{"compound": "tetragonal ZnCd4Se5", "space_group": "I-4", "method": "PET-OMAD-S (machine-learned potential)", "remark": "without LO-TO splitting", "ω_max(Γ) [1/cm]": 205}
{"compound": "monoclinic lithium metathiogermanate (Li2GeS3)", "space_group": "Cc", "method": "r2SCAN meta-GGA", "electron effective mass [mₑ]": 1.25}